Calculated properties

[HSE06 ΔSCF on r2SCAN+rVV10 geometries] adsorbate-free Y₂O₃(111) in the bixbyite structure, surface Y atom (bonded to 5 O, and to F of the adsorbate; 0.9 Å below the adsorbate-free surface's top heavy atom; one of 2 alike) beside reacted MoF6 (split into F5Mo (on O and Y) and F (on Y)), coverage 0.52 × 10¹⁴ cm⁻² (remark: its lab check passed, but had no case like this; other products may be lower; less sure for a transition metal in a compound): Y 3d5/2 chemical shift referenced to the substrate's own Y 3d5/2 line = 0.38 eV
[HSE06 ΔSCF on r2SCAN+rVV10 geometries] SiO₂(101) (α-cristobalite, single SiOH: 4.9 nm⁻²), Y atom (bonded to 15 C, and to O of the surface) of intact adsorbed Y(EtCp)3, coverage 0.61 × 10¹⁴ cm⁻² (remark: not checked against measurements; less sure for a transition metal in a compound): core-level Y 3d5/2 binding-energy shift (relative to Y bonded to 15 C in gaseous Y(EtCp)3) = -0.23 eV